With DFT-r2SCAN, we obtain for Rb2PdC2 (P-3m1) (at 300 K) a median group velocity of heat-carrying phonons along the direction of lowest thermal conductivity of 1.3 km/s and a median heat-carrier lifetime in the least thermally conductive direction of 7.4 ps.